Calculations on 1/3[$\bar{1}$$\bar{1}$23](11$\bar{2}$2) slip in cadmium selenide [P6$_{3}$mc] (d = 1.39 Å between the atomic planes on either side of the cut) with HSE06 on r²SCAN geometries (remark: not checked against measurements) yield an unstable stacking-fault energy, also relaxed sideways of 751 mJ/m².
With PBEsol on r²SCAN geometries, we obtain for 1/6[11$\bar{2}$](111) slip in lead [Fm$\bar{3}$m] (slip on the plane next to an existing intrinsic fault, twin nucleation) (remark: not checked against measurements) a γ$_{usf}$ above the defect-free crystal, relaxed only along the plane normal of 72.0 mJ/m² and a generalized stacking fault energy (GSFE) at the end of the slip path, referenced to the perfect crystal, relaxed only normal to the fault plane of 44.7 mJ/m².
With PBEsol on r²SCAN geometries, we obtain for shear displacement by [001] across the (110) plane in ruthenium aluminide [Pm$\bar{3}$m] (remark: not checked against measurements; the true top may lie between two points) an unstable stacking-fault energy, also relaxed sideways of 1036 mJ/m².
With LDA on r²SCAN geometries, we obtain for 1/3[11$\bar{2}$0](0001) slip in titanium diboride [P6/mmm] (d = 1.61 Å between the atomic planes on either side of the cut) (remark: not checked against measurements) an unstable stacking-fault energy, also relaxed sideways of 3586 mJ/m².
Calculations on 1/2[110](001) slip in Ir$_{3}$Ta [Pm$\bar{3}$m] (d = 1.95 Å between the atomic planes on either side of the cut) with r²SCAN (remark: not checked against measurements) yield an unstable stacking fault energy γ$_{usf}$ with relaxation only normal to the slip plane of 2041 mJ/m², a fraction of the full slip at which the generalized stacking fault energy peaks, relaxed only along the normal of 0.53, a peak restoring shear stress from the GSFE curve, normal-only relaxation of 24.83 GPa and a generalised stacking fault energy at complete slip, with relaxation restricted to the normal direction of 672 mJ/m².
Calculations on slip by 1/2[1-10] on (111) in CdTe [F-43m] (in the shuffle set, with 2×10²⁰ free electrons per cm³) with r²SCAN (remark: not checked against measurements) yield an unstable stacking-fault energy, also relaxed sideways of 387 mJ/m² and a fractional slip displacement at the energy maximum, with lateral as well as normal relaxation of 0.5.
With r²SCAN, we obtain for 1/6[11$\bar{2}$](111) slip in gallium phosphide [F$\bar{4}$3m] (glide set, p = 2×10²⁰ cm⁻³) (remark: not checked against measurements) an unstable stacking fault energy γ$_{usf}$ with relaxation only normal to the slip plane of 1360 mJ/m², a fraction of the full slip at which the generalized stacking fault energy peaks, relaxed only along the normal of 0.5, a peak restoring shear stress from the GSFE curve, normal-only relaxation of 19.70 GPa and a generalised stacking fault energy at complete slip, with relaxation restricted to the normal direction of 45.8 mJ/m².
Calculations on slip by 1/2[1-10] on (111) in InAs [F-43m] (in the shuffle set, with 2×10²⁰ free holes per cm³) with r²SCAN (remark: not checked against measurements) yield an unstable stacking-fault energy, also relaxed sideways of 775 mJ/m² and a fractional slip displacement at the energy maximum, with lateral as well as normal relaxation of 0.5.